{"formula": "CoNbO4", "sg": "C2/m, monoclinic", "xc": "r2SCAN meta-GGA", "shear modulus G [GPa]": 81, "elastic modulus [GPa]": 212}
{"formula": "ScZrFe2GeSi", "sg": "Pmma", "xc": "r2SCAN meta-GGA", "enthalpy of formation [eV atom⁻¹]": -0.62}
{"formula": "Fe23B6", "sg": "Cmmm, orthorhombic", "xc": "r2SCAN meta-GGA", "E_hull (compound itself excluded from the hull) [meV per atom]": 12, "cohesive energy [eV atom⁻¹]": 5.12, "N(EF) [per eV per atom]": 0.44}
{"formula": "Ta4WGe3", "sg": "I4/mcm", "case": "(411) surface", "xc": "r2SCAN meta-GGA", "E_surf [J m-2]": 2.21}
{"formula": "(NH4)3CsSn4Cl12", "sg": "P1", "xc": "r²SCAN+rVV10", "calculated band gap Eg [eV]": 2.82}
{"formula": "Zn5Al9", "sg": "R-3m, rhombohedral", "xc": "r2SCAN meta-GGA", "volume per atom [Å³ per atom]": 15.4}
{"formula": "GdAg8Hg15BeB7Se32", "sg": "P2, monoclinic", "xc": "r²SCAN+rVV10", "density [g/cc]": 7.28, "E_hull (compound itself excluded from the hull) [meV per atom]": 67, "cohesive energy [eV atom⁻¹]": 2.98}
{"formula": "Sc16Ge11I", "sg": "P-4, tetragonal", "xc": "r2SCAN meta-GGA", "shear modulus G [GPa]": 46, "elastic modulus [GPa]": 117}
{"formula": "Li4Au", "sg": "I4/m, tetragonal", "xc": "r²SCAN+rVV10", "shear modulus G [GPa]": 12, "elastic modulus [GPa]": 32}
{"formula": "orthorhombic TiNiSi (013)", "case": "spin polarisation off", "xc": "r2SCAN meta-GGA", "workfunction [eV]": 4.41}
{"formula": "ReMnCo2", "sg": "Cmcm", "xc": "r2SCAN meta-GGA", "net magnetization [Bohr magnetons per atom]": 1.78}
{"formula": "Gd6MoO12", "sg": "R-3, rhombohedral", "xc": "HSE06 hybrid DFT", "calculated band gap Eg [eV]": 3.49}
{"formula": "Tl2Ag7Zn16Al7Te32", "sg": "P-42m, tetragonal", "xc": "HSE06 hybrid DFT", "enthalpy of formation [eV atom⁻¹]": -0.52}
{"formula": "Ti6NbV7S26 (0001)", "sg": "P-3, trigonal", "xc": "the study of adsorption in HSE06+D4 (starting from r²SCAN's structures)", "remark": "on one of two sides that nearly tie", "H* adsorption energy ΔE_ads (hybrid DFT, HSE06+D4) [eV]": -0.78}
{"formula": "Ir2Mo3O12", "sg": "R-3c, rhombohedral", "xc": "r2SCAN meta-GGA", "density [g/cc]": 4.85, "E_hull (compound itself excluded from the hull) [meV per atom]": 51, "cohesive energy [eV atom⁻¹]": 5.50}
{"formula": "Ge2TeI2 (0001)", "sg": "R-3m, rhombohedral", "xc": "r²SCAN+rVV10", "E_surf [J m-2]": 0.12}